r2SCAN+rVV10 gives a surface Ru atom (bonded to O and 9 Ru, and to Ga of the adsorbate; 1.1 Å below the adsorbate-free surface's top heavy atom; one of 2 alike) beside reacted GaCl3 (split into ClGa (on Ru) and 2 × Cl (on Ru)) on Ru(0001) with one hcp-bound O atom per four top-layer Ru atoms (2×2 periodicity) (coverage 0.99 per nm²) (remark: other products may be lower) a bond length Ru-O of 2.01 Å, a shortest bond length Ru-Ru of 2.52 Å, a longest bond length Ru-Ru of 2.84 Å and a bond length Ru-Ga (to the adsorbate) of 2.75 Å.